Simulation summary

## first transition state for cleavage of the Al–O bond in the Al2O3 cluster model Al(OH)2(H2O)-OAl(OH)2(H2O) by H2PO4⁻ in aqueous solution, 3 further explicit waters, etchant at 1 mol/L, a path on which the metal first binds the new group; at this point: Al-O forms and H transfer
B3LYP-D4/C-PCM results
r(Al–O_leaving): 1.842 angstrom
imaginary frequency magnitude: 119 cm^-1
length of the forming Al–O bond: 2.458 angstrom
attack angle relative to the bond to the leaving group: 74 degrees